DFT results

surface reaction SiHBr_ads → SiBr_ads + H_ads on C54-type TiSi2(131) terminated by both Si and Ti atoms (axis convention a < b < c) by RPBE//rev-vdW-DF2 (remark: not checked against measurements) -> reaction energy at infinite separation of the adsorbed species 0.82 eV
surface reaction CHCHCHCHCH(ads) + O(ads) → CHCHCHCHC(ads) + OH(ads) on Ir(111) by RPBE//rev-vdW-DF2 (remark: not checked against measurements) -> reaction energy at infinite separation of the adsorbed species -0.06 eV
amorphous MoO3 with 4.1 OH per nm² (a model of molybdenum's native oxide), reaction MoCl5 → MoCl4* + Cl* at a full inhibitor layer of aniline (bound by aniline + OH* → C6H6N* + H2O; 2.7 per nm²), less one molecule per cell,, 1.46 nm² cell by r2SCAN+rVV10 (remark: not checked against measurements; one patch of a glass that a learned potential made) -> reaction energy with the products still adsorbed, referenced to the separated reactants -1.73 eV
clean Si(001)-2x1, Ge top layer, reaction S (adatom) + Ge (top layer) → S (top layer) + Ge (adatom) (an adatom's exchange into the top layer), surface cell area 2.36 nm² by HSE06-D3(BJ)//r2SCAN+rVV10 (remark: not checked against measurements) -> energy of the products relative to the reactants -0.38 eV
ring opening of adsorbed cyclo[CCCCHCHCH] to adsorbed CCHCHCHCC on Al-terminated Al3Ti(110) by r2SCAN+rVV10//rev-vdW-DF2 (remark: not checked against measurements) -> reaction energy at infinite separation of the adsorbed species 0.66 eV
pristine Ru(0001), reaction HfCl4 → HfCl3* + Cl* at a full inhibitor layer of pivalic acid (bound by tBuCOOH → C5H9O2* + ½ H2; 3.8 per nm²), less one molecule per cell,, 1.57 nm² surface unit cell by r2SCAN+rVV10 (remark: not checked against measurements; the inhibitors move aside, over an unknown barrier) -> reaction energy with the products still adsorbed, referenced to the separated reactants -2.72 eV
H-covered 4H-SiC(11-20), reaction H(g) + H* → H2(g) (abstraction by a radical) at a surface Si atom, 1.07 nm² cell by HSE06-D3(BJ)//r2SCAN+rVV10 (remark: not checked against measurements) -> energy change on going from the separated reactants to the separated products -0.59 eV, reaction energy ΔE, separated reactants → adsorbed products (before desorption) -0.67 eV, energy cost of desorbing the gaseous product from the surface 0.08 eV
the reaction CNH2* → CNH* + H* on Si-terminated Mo3Si(110) by r2SCAN+rVV10//rev-vdW-DF2 (remark: not checked against measurements) -> reaction energy at infinite separation of the adsorbed species 0.53 eV